Simulation summary

compound  space group  system  method  remark  surface energy [J/m2]
Ca2Cu9Au  P-6m2  (21-30) surface  r2SCAN  -  1.30
stannite CuGaSe4Zn2(110) slab  -  -  r2SCAN  -  0.43
AgInMg2S4(201) slab  No. 65  -  r2SCAN  -  0.43
carbon tetrafluoride(310) slab  No. 217  -  r²SCAN+rVV10  -  0.05
AsCuLi2(0001) slab  No. 194  -  r2SCAN  -  0.41
Nb5Ni2B5  Cmcm  (001) surface, no spin  r2SCAN  -  3.15
O4SeTe(201) slab  No. 55  -  r²SCAN+rVV10  -  0.54
CuPS(01-11) slab  No. 144  -  r²SCAN+rVV10  may be polar  0.80
PtSb2Sr2(001) slab  No. 36  -  r2SCAN  -  0.43
Ca3FeN3  P63/m  (10-10) surface  r2SCAN  -  0.94
PtS4Sn(01-13) slab  No. 164  -  r²SCAN+rVV10  -  0.71
Mn5S8Sc2(110) slab  No. 119  -  r2SCAN  -  0.53
Al2O6Te(021) slab  No. 60  -  r2SCAN  -  1.57
As2Fe2Mg(113) slab  No. 115  -  r2SCAN  may be polar  0.74
CsTa3O8  R-3c  (11-20) surface  r2SCAN  -  0.64
Be2GeN4Si(112) slab  No. 82  -  r2SCAN  may be polar  3.11
As4BeGeSnZn(101) slab  No. 82  -  r2SCAN  may be polar  0.89
AgNb3(100) slab  No. 223  -  r²SCAN+rVV10  -  2.53
F6NNbO(11-23) slab  No. 146  -  r²SCAN+rVV10  perhaps lowered by a distortion  0.21
O3PdSr(011) slab  No. 62  -  r²SCAN+rVV10  may be polar  1.68
Li5Ni2Si2(0001) slab  No. 164  -  r2SCAN  -  0.43
Zr3SiO8  I-42m  (110) surface  r2SCAN  -  1.48
Mo6IrSi  Pm-3  (221) surface  PBEsol  -  3.22
pyrite-type CdSe2  Pa-3  (210) surface  r2SCAN  -  0.35
Br4Sb(210) slab  No. 215  -  r²SCAN+rVV10  perhaps lowered by a distortion  0.04
Co3Ni(111) slab  No. 221  -  r2SCAN  -  2.31
Al2AsSb(103) slab  No. 122  -  r²SCAN+rVV10  -  1.01
PbTa2O6  Pnma  (101) surface  PBEsol  -  0.68
Cu13Al2SnS16  Pmm2  (021) surface  r2SCAN  -  0.46
GdMnCu4  Cmmm  (100) surface  r2SCAN  -  1.53
Ba2Sn3O8  C2/m  (100) surface  r2SCAN  -  0.64
Ag3AlBaSi(21-31) slab  No. 187  -  PBEsol  -  0.75